α-Sn (space group Fd-3m), -0.75% biaxial strain in the (001) plane
functional: PBEsol+SOC
density of electronic states g(E) within roughly 0.2 eV on either side of the Fermi level: 0.079 states/eV per atom